We ran r2SCAN meta-GGA on Pt1 S2 Se2 Sn1 (Imm2, no. 44) (remark: doubtful: it includes the strain energy of another functional's geometry) and found that its ΔHf is -0.46 eV atom⁻¹. We ran GGA-PBEsol on ordered Sn0.2Si0.8C (P3m1, no. 156) (+1% uniaxial deformation along [1-100]) and found that its effective mass of electrons is 0.41 m_e. When a sheet of Bi2STe2 is calculated with GGA-PBE, the effective mass of electrons is 0.12 m_e. We ran SevenNet-l3i5 (machine-learned potential) on C1 N2 Nb2 W1 (Pm, no. 6) (remark: without LO-TO splitting) and found that its highest Γ-point phonon frequency is 699 1/cm.